Calculated properties

Calculations on layered hexagonal AlN alloyed with Ca and Zr (16.7% and 16.7% of the cation sublattice, respectively), flat layers imposed (Al32Ca8Zr8N48 SQS supercell, one configuration, coherent with wurtzite (0001) at -2% biaxial strain) with r2SCAN+rVV10 yield an average Bader charge of Al of 2.50 e, an average Bader charge of Ca of 1.39 e, an average Bader charge of Zr of 2.29 e and an average Bader charge of N of -2.28 e.